Computed values

Calculations on ordered AgInSe0.5S0.5Te (P1, no. 1) with r2SCAN+rVV10 (remark: doubtful: it includes the strain energy of another functional's geometry) yield a formation energy referenced to the Cc phases of AgInSTe and AgInSeTe of 0.082 meV atom⁻¹.